Sn2LaKO6 (I-42m), (001) in-plane biaxial strain of -1.5% / DFT (PBEsol) / average electron effective mass 0.33 m₀
Ge3C (P3m1), (0001) in-plane biaxial strain of -1.6% / DFT (PBE) / lattice parameter a 3.582 Å / lattice constant c 6.213 Å / density ρ 5.531 g/cm3 / mean NN distance 2.134 Å / min. Ge–1NN distance 2.017 Å / maximum first-shell bond length around germanium 2.484 Å
GeInSbSe4 (I-4m2), on the lattice of GeBiSbSe4 / DFT (PBEsol) / mean NN distance 2.811 Å / ⟨d⟩ from the In site to its 6 NNs 2.838 Å
InAlPBi (P3m1) / DFT (PBE) / cell volume per atom 29.2 A^3/atom
Al7Fe5Lu (Imm2) / DFT (PBE) / largest atomic spin magnetic moment 2.200 μ_B
RbCsSCl6 (P4/nmm) / DFT (PBEsol) / density ρ 3.075 g/cm3 / mean NN distance 2.579 Å / lattice parameter a 7.079 Å / lattice constant c 9.980 Å
SnSi2Ge3 (Cm) / DFT (r2SCAN) / formation energy per atom 0.06 eV/atom
cubic SnCaO3, pressure: 10 GPa / PW91 / calculated VBM–CBM gap 2.30 eV; vs measured: SnCaO3 (perovskite, Pnma) at ambient pressure: optical gap = 4.44 eV